{"compound": "Tm₃Pd₃Ga₈", "space_group": "No. 71", "system": "(100) surface plane", "method": "r²SCAN", "electron work function [eV]": 4.22}
{"compound": "Sc₂Co₃Al₉", "space_group": "No. 15", "system": "(010) surface plane, spin polarization neglected", "method": "r²SCAN", "electron work function [eV]": 3.48}